## Mn2CoGaC (No. 123)
r2SCAN results
NN Co–C separation: 1.88 Å
NN Mn–C separation: 1.98 Å
NN Mn–Ga separation: 2.73 Å

## ZrCoZn3 (P21/m)
r2SCAN results
minimum Zn–Zn interatomic distance: 2.45 Å
NN Co–Zn separation: 2.46 Å
NN Zr–Co separation: 2.73 Å

## RaInP (No. 62)
r2SCAN+rVV10 results
NN In–P separation: 2.63 Å
NN Ra–P separation: 3.27 Å

## GdPaTe4 (No. 44)
r2SCAN+rVV10 results
minimum Te–Te interatomic distance: 3.05 Å
NN Pa–Te separation: 3.08 Å
NN Gd–Te separation: 3.09 Å

## BaMnV2O8 (No. 147)
r2SCAN+U results
NN V–O separation: 1.65 Å
NN Mn–O separation: 1.88 Å
NN Ba–O separation: 2.91 Å

## ZrTiCSb (No. 164)
r2SCAN results
NN Ti–C separation: 2.21 Å
NN Zr–C separation: 2.30 Å
NN Ti–Sb separation: 2.88 Å

## MgNi2In2 (No. 59)
r2SCAN results
NN Ni–In separation: 2.59 Å
NN Mg–Ni separation: 2.61 Å

## LaRhGa2 (No. 63)
r2SCAN results
NN Rh–Ga separation: 2.61 Å
NN La–Rh separation: 2.80 Å

## HgInBr (P4/nmm)
r2SCAN+rVV10 results
minimum Hg–Hg interatomic distance: 3.04 Å
NN In–Br separation: 3.07 Å

## MgGa3Al2 (No. 65)
r2SCAN results
NN Ga–Al separation: 2.78 Å
NN Mg–Ga separation: 2.86 Å

## BaPtCuBi2 (No. 11)
r2SCAN+rVV10 results
NN Cu–Bi separation: 2.72 Å
NN Pt–Bi separation: 2.77 Å
NN Ba–Cu separation: 3.34 Å

## NiPt4Cu3 (I4/mmm)
r2SCAN results
NN Ni–Pt separation: 2.62 Å
NN Pt–Cu separation: 2.62 Å

## Na2Cu2MnS4 (C2/m)
r2SCAN results
NN Cu–S separation: 2.28 Å
NN Mn–S separation: 2.40 Å
NN Na–S separation: 2.87 Å

## MgNbVO6 (P42nm)
r2SCAN results
NN V–O separation: 1.82 Å
NN Nb–O separation: 1.93 Å
NN Mg–O separation: 2.04 Å

## Ca2AuGe3 (No. 69)
r2SCAN results
minimum Ge–Ge interatomic distance: 2.42 Å
NN Au–Ge separation: 2.47 Å
NN Ca–Ge separation: 3.25 Å
NN Ca–Au separation: 3.28 Å

## C9H16O5S (No. 4)
r2SCAN+rVV10 results
NN H–O separation: 0.98 Å
NN C–H separation: 1.09 Å
NN H–S separation: 1.35 Å
NN C–O separation: 1.40 Å

## Cs2NiSb2 (No. 63)
r2SCAN+rVV10 results
NN Ni–Sb separation: 2.52 Å
NN Cs–Ni separation: 3.33 Å
NN Cs–Sb separation: 3.83 Å

## Cu6Zn3Si (P21/m)
r2SCAN results
NN Cu–Si separation: 2.42 Å
NN Cu–Zn separation: 2.51 Å

## Sc3PtC (Imma)
r2SCAN results
NN Sc–C separation: 2.26 Å
NN Sc–Pt separation: 2.65 Å

## SbPOF8 (No. 14)
r2SCAN+rVV10 results
NN P–O separation: 1.47 Å
NN P–F separation: 1.50 Å
NN Sb–F separation: 1.87 Å

## SrSnSe2 (Pmc21)
r2SCAN+rVV10 results
NN Sn–Se separation: 2.61 Å
NN Sr–Se separation: 3.11 Å

## Pd2Pt4Au (No. 12)
r2SCAN results
minimum Pt–Pt interatomic distance: 2.75 Å
NN Pd–Pt separation: 2.78 Å
NN Pd–Au separation: 2.79 Å

## Pd2Al (No. 62)
r2SCAN results
NN Pd–Al separation: 2.55 Å

## YSc7 (No. 71)
r2SCAN results
minimum Sc–Sc interatomic distance: 3.14 Å
minimum Y–Y interatomic distance: 3.26 Å

## Ba3YTi2O9 (P-3m1)
r2SCAN results
NN Ti–O separation: 1.89 Å
NN Y–O separation: 2.22 Å
NN Ba–O separation: 2.85 Å

## AgPdSbO4 (No. 74)
r2SCAN results
NN Sb–O separation: 2.01 Å
NN Pd–O separation: 2.06 Å
NN Ag–O separation: 2.32 Å

## AgBiMoO5 (No. 15)
r2SCAN results
NN Mo–O separation: 1.76 Å
NN Ag–O separation: 2.11 Å
NN Bi–O separation: 2.24 Å

## Y3Sc3ReTe2 (No. 189)
r2SCAN results
NN Sc–Re separation: 2.73 Å
NN Y–Re separation: 3.10 Å
NN Sc–Te separation: 3.16 Å

## Ba2TmCu3O6 (P4/mmm)
r2SCAN+U results
NN Cu–O separation: 1.81 Å
NN Tm–O separation: 2.37 Å
NN Ba–O separation: 2.76 Å

## Tl3AtCl2 (No. 15)
r2SCAN+rVV10 results
NN Tl–Cl separation: 3.13 Å
NN Tl–At separation: 3.35 Å

## MgSnTeO6 (No. 163)
r2SCAN results
NN Te–O separation: 1.93 Å
NN Mg–O separation: 2.04 Å
NN Sn–O separation: 2.09 Å

## ScMgRh4 (No. 216)
r2SCAN results
minimum Rh–Rh interatomic distance: 2.56 Å
NN Mg–Rh separation: 3.01 Å
NN Sc–Rh separation: 3.01 Å